compound  system  method  remark  result
clean TiN(100) surface  reaction MeSH → SMe* + H* (by S-H scission, on the surface's metal atoms; MeSH = methanethiol), in-plane cell area 1.16 nm²  r2SCAN+rVV10  a structure isn't fully relaxed  S–H separation at the saddle point for the bond that breaks 1.77 Å; lower bound on the imaginary frequency along the reaction coordinate at the transition state 1006 cm^-1; ZPE(TS) − ZPE(separated reactants) -0.12 eV
bare Ru(0001) surface  reaction HexSH → C6H13S* + H* (by S-H scission; HexSH = hexanethiol), in-plane cell area 1.01 nm²  r2SCAN+rVV10  -  S–H separation at the saddle point for the bond that breaks 1.43 Å; lower bound on the imaginary frequency along the reaction coordinate at the transition state 85 cm^-1
bare Cu(111) surface  reaction ethanedithiol → C2H5S2* + H* (by S-H scission; ethanedithiol = 1,2-ethanedithiol), in-plane cell area 0.88 nm²  r2SCAN+rVV10  -  S–H separation at the saddle point for the bond that breaks 1.76 Å; lower bound on the imaginary frequency along the reaction coordinate at the transition state 681 cm^-1; ZPE(TS) − ZPE(separated reactants) -0.14 eV
clean TiC(100) surface  reaction BuSH → SBu* + H* (by S-H scission; BuSH = butanethiol), in-plane cell area 1.21 nm²  r2SCAN+rVV10  -  S–H separation at the saddle point for the bond that breaks 1.59 Å; lower bound on the imaginary frequency along the reaction coordinate at the transition state 859 cm^-1; ZPE(TS) − ZPE(separated reactants) -0.10 eV